r2SCAN meta-GGA predicts that Sr2Mg3Au6 in R-3c has a reflectance (450 nm) of 64 %, a reflectance (550 nm) of 66 %, a reflectance (633 nm) of 66 % and a reflectance (650 nm) of 66 %. r2SCAN meta-GGA gives the iron zinc antimonide FeZnSb₂ in P-3m1, trigonal a reflectance (450 nm) of 57 %, a reflectance (550 nm) of 57 %, a reflectance (633 nm) of 59 % and a reflectance (650 nm) of 59 %. r2SCAN meta-GGA gives the titanium vanadium carbide Ti₂V₂C₃ in C2/m, monoclinic a reflectance (450 nm) of 48 %, a reflectance (550 nm) of 48 %, a reflectance (633 nm) of 50 % and a reflectance (650 nm) of 51 %. r2SCAN meta-GGA predicts that the strontium gold silicide Sr₂AuSi in P2₁/m, monoclinic has a reflectance (450 nm) of 34 %, a reflectance (550 nm) of 41 %, a reflectance (633 nm) of 52 % and a reflectance (650 nm) of 54 %. r2SCAN meta-GGA predicts that the scandium molybdenum silicide ScMoSi in Pnma, orthorhombic has a reflectance (450 nm) of 52 %, a reflectance (550 nm) of 51 %, a reflectance (633 nm) of 54 % and a reflectance (650 nm) of 53 %. r2SCAN meta-GGA predicts that Mg14GaAl in P-6m2 has a reflectance (450 nm) of 89 %, a reflectance (550 nm) of 89 %, a reflectance (633 nm) of 89 % and a reflectance (650 nm) of 89 %. r2SCAN meta-GGA gives intermetallic Hf₆AuIn in Pm-3, cubic a reflectance (450 nm) of 58 %, a reflectance (550 nm) of 67 %, a reflectance (633 nm) of 69 % and a reflectance (650 nm) of 69 %. r2SCAN meta-GGA predicts that PrAsSe in P4/nmm, tetragonal has a reflectance (450 nm) of 21 %, a reflectance (550 nm) of 32 %, a reflectance (633 nm) of 54 % and a reflectance (650 nm) of 56 %. r2SCAN meta-GGA gives intermetallic Mg₆NiIn₂ in P-62m, hexagonal a reflectance (450 nm) of 78 %, a reflectance (550 nm) of 75 %, a reflectance (633 nm) of 74 % and a reflectance (650 nm) of 74 %. r2SCAN meta-GGA predicts that intermetallic LaRhPb in P-62m, hexagonal has a reflectance (450 nm) of 50 %, a reflectance (550 nm) of 49 %, a reflectance (633 nm) of 53 % and a reflectance (650 nm) of 54 %. r2SCAN meta-GGA gives the palladium tin telluride Pd₆SnTe in P4/mmm, tetragonal a reflectance (450 nm) of 62 %, a reflectance (550 nm) of 62 %, a reflectance (633 nm) of 63 % and a reflectance (650 nm) of 63 %. r2SCAN meta-GGA predicts that the yttrium copper germanide YCuGe in P6₃/mmc, hexagonal has a reflectance (450 nm) of 36 %, a reflectance (550 nm) of 49 %, a reflectance (633 nm) of 60 % and a reflectance (650 nm) of 61 %. r2SCAN meta-GGA predicts that the lanthanum manganese nickel silicide LaMnNiSi₂ in I-4m2, tetragonal has a reflectance (450 nm) of 46 %, a reflectance (550 nm) of 49 %, a reflectance (633 nm) of 47 % and a reflectance (650 nm) of 48 %. r2SCAN meta-GGA gives B2 RhAl a reflectance (450 nm) of 43 %, a reflectance (550 nm) of 44 %, a reflectance (633 nm) of 47 % and a reflectance (650 nm) of 47 %. r2SCAN meta-GGA gives Sc2SnC in P63/mmc a reflectance (450 nm) of 43 %, a reflectance (550 nm) of 54 %, a reflectance (633 nm) of 57 % and a reflectance (650 nm) of 57 %. r2SCAN meta-GGA gives K in Cmcm, orthorhombic a reflectance (450 nm) of 88 %, a reflectance (550 nm) of 92 %, a reflectance (633 nm) of 93 % and a reflectance (650 nm) of 93 %.